compound, theory, remark, thermochemical threshold energy at 0 K [eV]
gas-phase dissociative electron attachment e⁻ + GeMe(OH) → GeMe + OH⁻, ωB97M-V//ωB97X-D3(BJ), not checked against measurements, 2.67
gas-phase dissociative electron attachment e⁻ + HfCp2Br2 → HfCp2Br + Br⁻, PBE0-D3(BJ)//ωB97X-D3(BJ), not checked against measurements, 0.66